First-principles data

Calculations on Ta3WN4 (C2) with GGA-PBEsol yield an average DOS within approximately ±0.4 eV of the Fermi level of 0.336 states/eV per atom, a frequency of the highest optical mode at Γ in the computed cell of 594.0 1/cm and a ΔE_mix vs. I41md WN and I41md TaN of 6.241 meV atom⁻¹.
Calculations on Cl substituting for N in V4N2PAs (P-6m2) (1 in 8) with SG4 yield an average DOS within approximately ±0.4 eV of the Fermi level of 0.684 states/eV per atom.
With SOGGA11, we obtain for Sn4S3Se3Te2 (Pm) an average DOS within approximately ±0.4 eV of the Fermi level of 0.178 states/eV per atom.
With GGA-PBEsol, we obtain for a neutral missing Bi atom (v_Bi) (site 3 of 3) in monoclinic Bi₃Fe₄LaO₁₂ (Pm) (40 atoms per supercell) (remark: doubtful: the moment doesn't fit the electron count, so bands are partly filled on this k-mesh) an average DOS within approximately ±0.4 eV of the Fermi level of 0.499 states/eV per atom, a spin polarization near E_F of -52.64 %, a net magnetic moment of the simulation cell (spin only) of 25.41 μB and a largest local magnetic moment (spin contribution) of 2.682 μB.
Calculations on a neutral Ag antisite on the Ni site (Ag_Ni) (site 1 of 3) in tetragonal AgLa₂Ni₄P₃ (P4̄m2) (30 atoms per supercell) with r2SCAN+rVV10 yield an average DOS within approximately ±0.4 eV of the Fermi level of 0.474 states/eV per atom.
Calculations on monoclinic AgCuMgZn₆ (Cm) with MS-PBEl yield an average DOS within approximately ±0.4 eV of the Fermi level of 0.265 states/eV per atom.
With rev-vdW-DF2, we obtain for monoclinic S₄Se₄SnW₃ (Pm) an average DOS within approximately ±0.4 eV of the Fermi level of 0.225 states/eV per atom.
With r2SCAN+SOC, we obtain for an In-on-Mg substitution (In_Mg) in tetragonal Ga₅Mg₂ (I4/mmm) (on 1 of 12 sublattice sites) an average DOS within approximately ±0.4 eV of the Fermi level of 0.235 states/eV per atom.
With AM05, we obtain for a neutral Zn vacancy in Mg7Zn (P3m1) (72-atom cell) an average DOS within approximately ±0.4 eV of the Fermi level of 0.366 states/eV per atom.
With r²SCAN, we obtain for trigonal Pt₂S₂SeTe (P3m1) an average DOS within approximately ±0.4 eV of the Fermi level of 0.210 states/eV per atom.
Calculations on a Pb-on-Ge substitution (Pb_Ge) in D019 Fe₃Ge (P6₃/mmc) (16.7% Pb substitution) with TASK yield an average DOS within approximately ±0.4 eV of the Fermi level of 0.529 states/eV per atom, a spin polarization near E_F of -37.53 %, a net magnetic moment of the simulation cell (spin only) of 47.29 μB and a largest local magnetic moment (spin contribution) of 2.689 μB.
Calculations on tetragonal AgBaMg (P4/nmm) with r2SCAN-L yield an average DOS within approximately ±0.4 eV of the Fermi level of 0.760 states/eV per atom.
Calculations on a neutral Zr vacancy in ZrV4Mo (F-43m) (24-atom cell) with vdW-DF3-opt2 yield an average DOS within approximately ±0.4 eV of the Fermi level of 1.396 states/eV per atom.
Calculations on a neutral Mg vacancy (site 3 of 3) in Mg3Ru (I4/mmm) (32-atom cell) with r²SCAN yield an average DOS within approximately ±0.4 eV of the Fermi level of 0.537 states/eV per atom.
Calculations on monoclinic Co₃Hf₂Si₄ (P2₁/c) with GGA-PBEsol yield an average DOS within approximately ±0.4 eV of the Fermi level of 0.518 states/eV per atom.
Calculations on a Ga-on-Cu substitution (Ga_Cu) in tetragonal AlCuPt₂ (P4/mmm) (on 1 of 8 sublattice sites) with HSE yield an average DOS within approximately ±0.4 eV of the Fermi level of 0.176 states/eV per atom.